Relaxed structures from a DFT study of RhCl(CO)2 adsorbed on Al/Rh-terminated RhAl(110) precovered with 3.0 CH3CH(CH2)CH3 per nm²

They can include metastable forms and reference structures, such as a clean host or a free molecule. Learned potentials proposed many of the starting structures, and made any amorphous part.

A slab (Al32C14ClH27O2Rh33), relaxed in rev-vdW-DF2 with the first 32 atoms held:
109
Lattice="10.3569 0 0 -3.4523 9.7646 0 0 0 25" pbc="T T F"
Rh 0.863 1.221 6
Al 3.452 1.221 6
Rh 6.042 1.221 6
Al 8.631 1.221 6
Al 0 3.662 6
Rh 2.589 3.662 6
Al 5.178 3.662 6
Rh 7.768 3.662 6
Rh -0.863 6.103 6
Al 1.726 6.103 6
Rh 4.315 6.103 6
Al 6.905 6.103 6
Al -1.726 8.544 6
Rh 0.863 8.544 6
Al 3.452 8.544 6
Rh 6.042 8.544 6
Al 0 0 8.114
Rh 2.589 0 8.114
Al 5.178 0 8.114
Rh 7.768 0 8.114
Rh -0.863 2.441 8.114
Al 1.726 2.441 8.114
Rh 4.315 2.441 8.114
Al 6.905 2.441 8.114
Al -1.726 4.882 8.114
Rh 0.863 4.882 8.114
Al 3.452 4.882 8.114
Rh 6.042 4.882 8.114
Rh -2.589 7.324 8.114
Al 0 7.324 8.114
Rh 2.589 7.324 8.114
Al 5.179 7.324 8.114
Rh 0.899 1.194 10.169
Rh 6.05 1.229 10.213
Al 8.631 1.228 10.22
Al 0.011 3.651 10.228
Rh 2.582 3.683 10.21
Rh 7.759 3.656 10.213
Rh -0.856 6.095 10.182
Rh 4.292 6.113 10.21
Al 6.896 6.091 10.223
Rh 0.874 8.534 10.194
Rh 6.03 8.55 10.191
Al 3.457 1.22 10.254
Al 5.184 3.67 10.269
Al 1.722 6.087 10.289
Al -1.717 8.538 10.264
Al 3.456 8.565 10.251
Rh -0.791 2.38 12.185
Rh 7.785 7.264 12.23
Rh 7.859 0.025 12.276
Rh 4.314 2.423 12.254
Rh 0.837 4.777 12.337
Rh 6.119 4.873 12.282
Al -0.026 7.335 12.336
Al 5.168 7.383 12.306
Al 1.716 9.761 12.327
Al 1.746 2.391 12.387
Al -1.653 4.833 12.357
Rh 2.536 7.367 12.376
Al -3.37 9.739 12.363
Rh -0.839 9.759 12.406
Al 6.911 2.426 12.549
Al 3.448 4.822 12.461
H 8.032 0.387 14.315
C 7.397 1.319 14.312
C -0.354 4.928 14.268
H -1.437 5.239 14.315
Rh 4.103 6.29 14.355
Cl 6.638 6.411 14.444
C 2.378 7.179 14.435
H 4.814 2.568 14.534
C 2.659 0.15 14.611
H 5.572 0.245 14.73
H 0.111 5.837 14.687
H 6.698 9.477 14.669
H 8.07 2.037 14.807
H -0.446 2.819 14.78
H 0.248 9.647 14.825
H 2.552 1.211 14.888
H 1.94 3.566 15.087
C 6.197 1.017 15.227
H -1.687 8.026 15.184
C -0.227 3.779 15.293
O 1.574 7.472 15.262
C 5.325 2.241 15.474
C -1.679 9.072 15.536
C -3.117 9.565 15.631
H 5.929 3.095 15.82
H 0.301 0.86 15.933
C 1.179 3.704 15.872
H 8.082 4.028 16.044
C 4.053 5.337 16.019
H 4.542 2.043 16.221
C -1.242 3.98 16.425
H 1.414 4.644 16.397
H 6.655 8.978 16.357
H 3.823 9.261 16.366
C 6.679 0.404 16.547
H 1.274 2.881 16.597
H -0.034 8.677 16.926
C -1.055 9.085 16.944
H -1.04 4.927 16.953
H 7.307 1.124 17.097
O 4.05 4.852 17.065
H 5.827 0.13 17.188
H 9.172 3.162 17.162
H 2.442 0.349 17.34
H -1.655 8.481 17.644

A slab (Al32C14ClH27O2Rh33), relaxed in rev-vdW-DF2 with the first 32 atoms held:
109
Lattice="10.3569 0 0 -3.4523 9.7646 0 0 0 25" pbc="T T F"
Rh 0.863 1.221 6
Al 3.452 1.221 6
Rh 6.042 1.221 6
Al 8.631 1.221 6
Al 0 3.662 6
Rh 2.589 3.662 6
Al 5.178 3.662 6
Rh 7.768 3.662 6
Rh -0.863 6.103 6
Al 1.726 6.103 6
Rh 4.315 6.103 6
Al 6.905 6.103 6
Al -1.726 8.544 6
Rh 0.863 8.544 6
Al 3.452 8.544 6
Rh 6.042 8.544 6
Al 0 0 8.114
Rh 2.589 0 8.114
Al 5.178 0 8.114
Rh 7.768 0 8.114
Rh -0.863 2.441 8.114
Al 1.726 2.441 8.114
Rh 4.315 2.441 8.114
Al 6.905 2.441 8.114
Al -1.726 4.882 8.114
Rh 0.863 4.882 8.114
Al 3.452 4.882 8.114
Rh 6.042 4.882 8.114
Rh -2.589 7.324 8.114
Al 0 7.324 8.114
Rh 2.589 7.324 8.114
Al 5.179 7.324 8.114
Rh 0.829 1.243 10.23
Rh 6.018 1.226 10.191
Al 8.605 1.204 10.228
Rh 2.596 3.668 10.213
Rh 7.769 3.659 10.178
Rh -0.829 6.08 10.191
Rh 4.318 6.09 10.199
Al 6.907 6.101 10.237
Rh 0.865 8.543 10.185
Al 3.454 8.535 10.249
Rh 6.049 8.546 10.186
Al -1.723 8.555 10.221
Al 3.458 1.217 10.277
Al 0.008 3.663 10.256
Al 5.18 3.664 10.304
Al 1.754 6.109 10.292
Rh -2.56 7.324 12.214
Rh 4.327 9.747 12.248
Al 1.821 2.419 12.285
Rh 9.36 2.429 12.348
Al 6.858 2.451 12.336
Al 8.605 4.895 12.329
Al 0.05 7.305 12.323
Rh -0.812 9.682 12.257
Al 10.348 0.002 12.415
Rh 4.343 2.41 12.442
Rh 0.86 4.901 12.434
Al 3.502 4.879 12.427
Rh 6.112 4.954 12.385
Rh 2.678 7.348 12.355
Al 5.204 7.315 12.361
Al 1.741 9.706 12.414
C 9.169 2.459 14.302
H -2.276 7.314 14.269
Rh 0.784 2.829 14.421
C 0.697 4.793 14.439
C 2.125 8.102 14.392
H 4.556 9.44 14.413
Cl 1.219 0.291 14.506
H 1.645 9.101 14.544
C 4.407 2.112 14.648
C 6.394 5.072 14.567
H 1.32 7.403 14.665
H 4.24 1.03 14.751
H 6.111 4.049 14.833
H 8.533 4.932 14.923
H 5.581 5.73 14.906
H 5.453 2.293 14.952
H 3.601 4.841 15.075
H 3.855 7.12 15.24
O 8.526 2.364 15.296
H 2.424 2.6 15.345
C 7.654 5.458 15.339
C -2.426 6.946 15.319
O 0.6 5.457 15.425
C 3.245 8.018 15.445
C 4.136 9.247 15.434
H 7.022 0.381 15.723
C 3.492 2.751 15.699
H 7.082 7.515 15.732
H -1.512 7.216 15.868
C 3.647 4.231 15.994
H 4.999 9.153 16.112
H 4.607 4.43 16.489
H 2.841 4.577 16.657
H 3.319 0.888 16.839
C 7.521 5.003 16.804
C 2.624 7.858 16.844
H 7.326 3.924 16.872
H 2.002 6.955 16.906
C 3.573 1.945 17.005
H 1.989 8.729 17.08
H 6.693 5.541 17.295
H 4.598 1.993 17.408
H 8.445 5.221 17.362
H 3.409 7.796 17.615
H 2.889 2.352 17.766

A slab (Al32C14ClH27O2Rh33), relaxed in rev-vdW-DF2 with the first 32 atoms held:
109
Lattice="10.3569 0 0 -3.4523 9.7646 0 0 0 25" pbc="T T F"
Rh 0.863 1.221 6
Al 3.452 1.221 6
Rh 6.042 1.221 6
Al 8.631 1.221 6
Al 0 3.662 6
Rh 2.589 3.662 6
Al 5.178 3.662 6
Rh 7.768 3.662 6
Rh -0.863 6.103 6
Al 1.726 6.103 6
Rh 4.315 6.103 6
Al 6.905 6.103 6
Al -1.726 8.544 6
Rh 0.863 8.544 6
Al 3.452 8.544 6
Rh 6.042 8.544 6
Al 0 0 8.114
Rh 2.589 0 8.114
Al 5.178 0 8.114
Rh 7.768 0 8.114
Rh -0.863 2.441 8.114
Al 1.726 2.441 8.114
Rh 4.315 2.441 8.114
Al 6.905 2.441 8.114
Al -1.726 4.882 8.114
Rh 0.863 4.882 8.114
Al 3.452 4.882 8.114
Rh 6.042 4.882 8.114
Rh -2.589 7.324 8.114
Al 0 7.324 8.114
Rh 2.589 7.324 8.114
Al 5.179 7.324 8.114
Rh 0.877 1.206 10.177
Rh 6.054 1.211 10.204
Al 8.628 1.221 10.232
Al 0.006 3.661 10.236
Rh 2.584 3.677 10.227
Rh 7.764 3.67 10.183
Rh -0.858 6.101 10.185
Rh 4.282 6.118 10.208
Al 6.892 6.096 10.216
Rh 0.881 8.536 10.204
Rh 6.031 8.546 10.183
Al 3.457 1.22 10.258
Al 5.174 3.666 10.262
Al 1.72 6.087 10.303
Al -1.716 8.546 10.253
Al 3.455 8.566 10.272
Rh -0.85 2.426 12.197
Rh 6.078 4.867 12.244
Rh 7.774 7.271 12.218
Rh 4.324 2.406 12.286
Al -0.02 7.345 12.328
Al 5.167 7.396 12.297
Al -3.436 9.737 12.346
Rh 2.604 0.005 12.366
Rh 7.825 0.108 12.351
Al 1.723 2.397 12.38
Al 6.905 2.471 12.383
Rh 0.823 4.785 12.355
Al -1.677 4.857 12.377
Rh 2.555 7.346 12.408
Al 1.739 9.75 12.391
Al 3.438 4.796 12.486
C 9.01 0.254 14.287
C -0.435 5.031 14.27
H -1.518 5.344 14.28
Rh 4.19 6.231 14.335
H 4.365 2.134 14.377
H 6.569 9.54 14.365
C 2.304 0.13 14.547
H 9.214 1.321 14.492
Cl 6.744 6.792 14.473
C 2.432 7.066 14.461
H 0.015 5.968 14.641
H 1.517 0.86 14.816
H -1.556 8.9 14.78
H -0.399 2.959 14.902
H 6.338 0.54 14.988
H 0.891 9.509 15.131
O 1.652 7.305 15.324
H 4.497 8.432 15.327
C 3.516 0.404 15.437
C 3.973 1.85 15.397
C -0.326 3.955 15.372
H 1.84 4.043 15.351
C 4.815 9.476 15.527
H 3.143 2.531 15.622
C 7.03 0.536 15.841
H 7.897 3.981 15.877
C 4.288 5.219 15.957
H 7.304 1.583 16.055
H 4.791 2.057 16.101
C 1.018 4.049 16.082
C 8.877 4.102 16.37
H 6.641 8.82 16.547
H 1.092 4.991 16.649
H 6.497 0.133 16.716
C 5.763 9.457 16.733
H 1.16 3.213 16.785
H -1.462 5.102 16.834
C 3.159 0.027 16.888
H 9.574 0.711 16.961
O 4.383 4.691 16.978
H -0.574 8.73 16.956
H 8.951 3.354 17.175
H 2.311 0.631 17.251
H 4.012 0.199 17.563
H 5.246 9.073 17.626

A slab (Al32C14ClH27O2Rh33), relaxed in rev-vdW-DF2 with the first 32 atoms held:
109
Lattice="10.3569 0 0 -3.4523 9.7646 0 0 0 25" pbc="T T F"
Rh 0.863 1.221 6
Al 3.452 1.221 6
Rh 6.042 1.221 6
Al 8.631 1.221 6
Al 0 3.662 6
Rh 2.589 3.662 6
Al 5.178 3.662 6
Rh 7.768 3.662 6
Rh -0.863 6.103 6
Al 1.726 6.103 6
Rh 4.315 6.103 6
Al 6.905 6.103 6
Al -1.726 8.544 6
Rh 0.863 8.544 6
Al 3.452 8.544 6
Rh 6.042 8.544 6
Al 0 0 8.114
Rh 2.589 0 8.114
Al 5.178 0 8.114
Rh 7.768 0 8.114
Rh -0.863 2.441 8.114
Al 1.726 2.441 8.114
Rh 4.315 2.441 8.114
Al 6.905 2.441 8.114
Al -1.726 4.882 8.114
Rh 0.863 4.882 8.114
Al 3.452 4.882 8.114
Rh 6.042 4.882 8.114
Rh -2.589 7.324 8.114
Al 0 7.324 8.114
Rh 2.589 7.324 8.114
Al 5.179 7.324 8.114
Rh 0.819 1.238 10.229
Al 3.433 1.238 10.243
Rh 6.02 1.227 10.15
Al 8.626 1.22 10.25
Rh 7.783 3.646 10.202
Rh 2.582 3.664 10.189
Rh -0.844 6.095 10.181
Rh 4.318 6.114 10.207
Rh 0.857 8.545 10.175
Al 3.456 8.54 10.2
Rh 6.065 8.53 10.214
Al 0.002 3.669 10.317
Al 5.172 3.664 10.255
Al 1.728 6.106 10.277
Al 6.921 6.097 10.254
Al -1.73 8.542 10.268
Rh 2.594 0.021 12.247
Rh 7.676 0.066 12.186
Rh 2.564 7.419 12.244
Al 5.138 0.073 12.315
Rh 4.282 2.48 12.333
Rh 6.033 4.891 12.257
Al 6.828 2.431 12.384
Al 1.722 2.481 12.401
Al -1.705 4.9 12.36
Rh 0.891 4.924 12.419
Al 3.424 4.892 12.366
Rh -2.566 7.29 12.37
Al 0 7.322 12.367
Al 5.26 7.324 12.398
Rh 9.426 2.45 12.46
Al -3.407 9.715 12.468
H 5.986 5.186 14.313
C 5.064 2.193 14.4
Cl 4.143 8.072 14.379
H 2.897 0.353 14.499
Rh 9.067 0.433 14.486
C 9.213 2.367 14.502
H 5.385 0.034 14.574
H 6.112 2.533 14.555
C 0.919 4.905 14.62
C -2.192 7.114 14.57
H -1.283 6.513 14.743
H -0.143 5.048 14.849
H 3.708 5.063 14.83
H -1.924 8.147 14.829
H 4.469 2.969 14.906
H 1.14 3.869 14.921
H 1.892 6.822 14.952
C 4.921 0.868 15.163
H 7.409 4.505 15.207
C 6.579 5.219 15.271
C 3.474 0.489 15.445
O 9.083 3.132 15.404
C 1.767 5.856 15.471
C 7.091 6.623 15.543
H 6.243 7.324 15.513
C 3.141 5.269 15.758
C 10.119 0.26 16.039
H 2.962 1.281 16.017
H -0.048 9.316 16.017
H 5.893 4.868 16.057
H 6.791 1.125 16.275
H 3.038 4.311 16.298
H 3.758 5.946 16.367
C 5.724 0.928 16.472
H 0.11 6.68 16.64
C 1.056 6.145 16.803
O 0.473 0.297 16.951
C 7.651 6.638 16.982
H 2.195 9.747 17.03
H 5.345 1.739 17.116
H -1.96 5.84 17.115
H -2.233 7.6 17.225
H 0.828 5.208 17.338
H 1.691 6.766 17.457
H 6.842 6.466 17.71

A slab (Al32C14ClH27O2Rh33), relaxed in rev-vdW-DF2 with the first 32 atoms held:
109
Lattice="10.3569 0 0 -3.4523 9.7646 0 0 0 25" pbc="T T F"
Rh 0.863 1.221 6
Al 3.452 1.221 6
Rh 6.042 1.221 6
Al 8.631 1.221 6
Al 0 3.662 6
Rh 2.589 3.662 6
Al 5.178 3.662 6
Rh 7.768 3.662 6
Rh -0.863 6.103 6
Al 1.726 6.103 6
Rh 4.315 6.103 6
Al 6.905 6.103 6
Al -1.726 8.544 6
Rh 0.863 8.544 6
Al 3.452 8.544 6
Rh 6.042 8.544 6
Al 0 0 8.114
Rh 2.589 0 8.114
Al 5.178 0 8.114
Rh 7.768 0 8.114
Rh -0.863 2.441 8.114
Al 1.726 2.441 8.114
Rh 4.315 2.441 8.114
Al 6.905 2.441 8.114
Al -1.726 4.882 8.114
Rh 0.863 4.882 8.114
Al 3.452 4.882 8.114
Rh 6.042 4.882 8.114
Rh -2.589 7.324 8.114
Al 0 7.324 8.114
Rh 2.589 7.324 8.114
Al 5.179 7.324 8.114
Rh 0.865 1.215 10.188
Rh 6.02 1.238 10.169
Al 8.629 1.223 10.232
Rh 2.591 3.659 10.188
Rh 7.762 3.665 10.193
Rh -0.858 6.095 10.202
Rh 4.315 6.107 10.194
Rh 0.863 8.545 10.195
Rh 6.058 8.534 10.169
Al 3.457 8.556 10.236
Al 3.45 1.222 10.262
Al 0.002 3.665 10.281
Al 5.176 3.656 10.267
Al 1.721 6.099 10.269
Al 6.913 6.105 10.262
Al -1.729 8.535 10.27
Rh 7.778 0.019 12.212
Rh 9.486 2.421 12.26
Rh 6.037 4.886 12.265
Rh 2.596 7.343 12.262
Rh -0.863 9.762 12.267
Al 5.217 0.04 12.375
Al 1.726 2.447 12.36
Rh 4.295 2.441 12.37
Al 6.9 2.413 12.414
Al -1.712 4.875 12.41
Rh 0.881 4.901 12.412
Al 3.443 4.859 12.352
Rh -2.581 7.304 12.361
Al -0.018 7.307 12.384
Al 5.197 7.38 12.373
Al 6.877 9.736 12.422
H 5.985 5.141 14.311
H 2.741 0.172 14.41
H 2.435 7.276 14.36
C 4.689 2.248 14.539
C 7.323 7.757 14.489
C 1.179 4.701 14.634
H 5.238 0.146 14.744
H 5.18 7.436 14.72
H -3.054 8.847 14.679
H 5.667 2.713 14.753
H 1.167 3.613 14.785
H 3.288 5.006 14.816
H 0.2 5.201 14.891
H 3.943 2.931 14.978
H -2.099 7.408 14.955
C 6.133 7.139 15.232
C 4.619 0.908 15.281
C 6.182 5.62 15.31
C 3.205 0.36 15.414
C 2.374 5.325 15.369
C 2.355 6.848 15.395
H 7.176 5.272 15.63
O 9.858 1.355 15.811
H 1.417 7.226 15.827
H 2.547 1.082 15.929
C -0.588 2.49 16.001
H 5.424 5.213 15.997
H 3.201 7.257 15.966
H -0.279 9.172 15.964
Rh -0.707 4.277 16.458
H 6.318 1.35 16.581
H 5.911 8.815 16.622
C 5.263 1.05 16.67
C 6.043 7.725 16.653
H 2.564 3.67 16.795
C 2.536 4.771 16.795
Cl -0.762 6.511 17.12
H 5.22 0.101 17.228
H 5.196 7.291 17.207
H 6.965 7.503 17.212
H 4.741 1.819 17.264
H 3.471 5.133 17.252
H 1.704 5.096 17.44
C 8.346 3.895 17.682
O 7.512 3.67 18.441

A slab (Al32C14ClH27O2Rh33), relaxed in rev-vdW-DF2 with the first 32 atoms held:
109
Lattice="10.3569 0 0 -3.4523 9.7646 0 0 0 30" pbc="T T F"
Rh 0.863 1.221 6
Al 3.452 1.221 6
Rh 6.042 1.221 6
Al 8.631 1.221 6
Al 0 3.662 6
Rh 2.589 3.662 6
Al 5.178 3.662 6
Rh 7.768 3.662 6
Rh -0.863 6.103 6
Al 1.726 6.103 6
Rh 4.315 6.103 6
Al 6.905 6.103 6
Al -1.726 8.544 6
Rh 0.863 8.544 6
Al 3.452 8.544 6
Rh 6.042 8.544 6
Al 0 0 8.114
Rh 2.589 0 8.114
Al 5.178 0 8.114
Rh 7.768 0 8.114
Rh -0.863 2.441 8.114
Al 1.726 2.441 8.114
Rh 4.315 2.441 8.114
Al 6.905 2.441 8.114
Al -1.726 4.882 8.114
Rh 0.863 4.882 8.114
Al 3.452 4.882 8.114
Rh 6.042 4.882 8.114
Rh -2.589 7.324 8.114
Al 0 7.324 8.114
Rh 2.589 7.324 8.114
Al 5.179 7.324 8.114
Rh 0.868 1.217 10.192
Rh 6.023 1.235 10.173
Al 8.63 1.217 10.237
Rh 2.589 3.661 10.188
Rh 7.76 3.664 10.191
Rh -0.864 6.101 10.184
Rh 4.313 6.105 10.198
Rh 0.863 8.547 10.197
Rh 6.067 8.527 10.175
Al 3.46 8.553 10.244
Al 3.45 1.226 10.266
Al -0.001 3.662 10.272
Al 5.173 3.657 10.273
Al 1.723 6.104 10.266
Al 6.909 6.101 10.268
Al -1.728 8.539 10.274
Rh 7.776 0.015 12.226
Rh 2.591 0 12.273
Rh 9.48 2.424 12.255
Rh 6.034 4.886 12.274
Rh 2.592 7.339 12.272
Al 5.217 0.038 12.381
Rh 4.297 2.442 12.376
Al 6.899 2.413 12.415
Al 1.725 2.462 12.384
Al -1.712 4.885 12.386
Rh 0.865 4.897 12.383
Al 3.431 4.858 12.375
Al -0.022 7.299 12.371
Rh 7.769 7.306 12.384
Al 5.195 7.371 12.385
Al 6.878 9.752 12.417
H 2.794 0.138 14.394
H 6.071 5.094 14.41
H 2.449 7.224 14.402
C 4.689 2.275 14.549
C 0.876 4.824 14.587
C 7.643 7.481 14.58
H 5.26 0.188 14.813
H 5.671 2.733 14.754
H 0.661 3.772 14.828
H -2.517 8.54 14.802
H 3.027 4.858 14.919
H 0.001 5.395 14.946
H 5.49 7.482 14.893
H 3.949 2.969 14.98
H -1.841 6.931 14.976
C 4.612 0.949 15.313
C 3.202 0.385 15.41
C 2.108 5.285 15.379
C 6.224 5.532 15.432
C 2.267 6.799 15.425
C 6.401 7.042 15.364
H 1.355 7.282 15.814
H 2.51 1.12 15.854
H 7.119 5.045 15.855
H 5.349 5.241 16.035
H 3.121 7.111 16.047
H -0.292 9.227 16.009
C 5.195 1.135 16.725
H 6.243 1.468 16.675
H 1.971 3.631 16.807
C 2.028 4.731 16.813
C 6.475 7.618 16.789
H 6.514 8.718 16.768
H 5.154 0.196 17.298
H 4.621 1.896 17.279
H 1.136 5.118 17.329
H 7.385 7.261 17.297
H 2.911 5.025 17.403
H 5.602 7.314 17.39
Cl -0.17 7.616 18.558
O 6.594 6.223 20.366
C 7.576 6.826 20.435
Rh -1.246 7.765 20.537
C -1.696 8.2 22.28
O -1.985 8.47 23.363
